DFT results

| crystal | symmetry | expt. | theory | result |
|---|---|---|---|---|
| CsSnS3 | P-1 | band gap = 2.44 eV (triclinic) | r2SCAN + SOC | r2SCAN gap with the coupling 2.03 eV |
| C26H20N2O8 | No. 2 | - | r2SCAN+rVV10 | hole mass (along a) 1.2 m_e |
| C18H34MgN4O14 | No. 2 | - | r2SCAN+rVV10 | electron mass (at 15° from b) 3.7 m_e; electron mass (at 16° from the normal to the bc plane) 10 m_e |
| Cd5B3O9F | No. 8 | - | r2SCAN | nearest neighbours (B–O) 1.37 Å; nearest neighbours (Cd–O) 2.20 Å; nearest neighbours (Cd–F) 2.30 Å |